Computed values

| Formula | Space group | Theory | Remark | Result |
|---|---|---|---|---|
| HgI2/antimonene van der Waals heterostructure | - | r²SCAN+rVV10 with HSE06 band edges | - | conduction band offset ΔE_c (positive if lower in antimonene) -0.371 eV |
| PdSi(111)/LaSb(100) interface | - | r²SCAN+rVV10 | - | work of separation per unit area 1.63 J/m2; shortest distance across the interface 2.67 angstrom; contact potential difference 0.617 eV |
| Re(0001)/LaFeO3(110) interface | - | r²SCAN+rVV10 | - | shortest distance across the interface 1.99 angstrom; dipole potential step across the interface 1.34 eV |
| Ti6Zn5In | Immm, #71 | r2SCAN | - | ρ_calc 6.29 g/cm3; energy above the convex hull of competing phases 9 meV per atom; E_coh 3.42 eV per atom; DOS(E_F) 0.45 per eV per atom |
| Sr2Ta2O7(010)/IrP3(110) interface | - | r²SCAN+rVV10 | - | work of separation per unit area 0.931 J/m2; shortest distance across the interface 2.18 angstrom; dipole potential step across the interface -0.421 eV |
| Cu2O(110)/BaSnO3(100) interface, lattice match 2 | - | r²SCAN+rVV10 | - | work of separation per unit area 1.81 J/m2; shortest distance across the interface 1.90 angstrom; dipole potential step across the interface -0.224 eV |
| CaI2 on MoSSe | - | r²SCAN+rVV10 | - | binding energy between the layers 11.4 meV/Å^2; interlayer spacing 3.71 angstrom; interlayer dipole step -0.0751 eV |
| HfS3/SnSe2 van der Waals heterostructure | - | r²SCAN+rVV10 with HSE06 band edges | this method failed a lab check: barrier for holes | valence band offset ΔE_v (positive if lower in HfS3) 0.103 eV |